First-principles data

DFT (PBEsol) run on amorphous SiO2 with 4.1 OH per nm², band of the Si-O stretch of OH bonded to Si (mixed with the bend of OH bonded to Si; the higher in wavenumber of 2 such; one mode per cell) at the reacting site before the step O-SiHCl2* + H2O → O-SiHCl(OH)* + HCl (earlier: SiHCl3 binds at O-H and loses Cl as HCl), 1.5 nm² cell (remark: such values missed their lab check in r2SCAN+rVV10; one small patch, and a learned potential made the glass) finished: vibrational frequency in the harmonic approximation = 992 cm⁻¹
rev-vdW-DF2 run on Si(001)-2×1 without spectator adsorbates, band of the Si-Si stretch of SiH2 bonded to two Si (mixed with the motion of the slab's own bonds; the lower in wavenumber of 2 such; one mode per cell) at the reacting site before the step SiH2* → Si* + H2(g) (bridging the two atoms of one dimer (Si and Si)), cell covering 2.4 square nanometres (remark: less sure, as it couples to atoms that were held) finished: vibrational frequency in the harmonic approximation = 412 cm⁻¹